Computed values

| formula | case | functional | remark | C_Q(¹⁷O) [MHz] | quadrupolar asymmetry |
|---|---|---|---|---|---|
| amorphous InGaZnO4 (cooled at 3 K/ps) | O atom (bonded to 1 In, 1 Ga and 1 Zn at 1.82 to 2.28 Å), defect-free, quenched sample 8 | r2SCAN | such values missed their lab check; a learned potential made the glass; the sign means little, as η is near 1 | 3.59 | 1 |